1. Si (110)/NiSi interface, with segregated In: r2SCAN with HSE06 band edges (remark: this method failed its lab check) electron barrier 0.49 eV, hole barrier 0.63 eV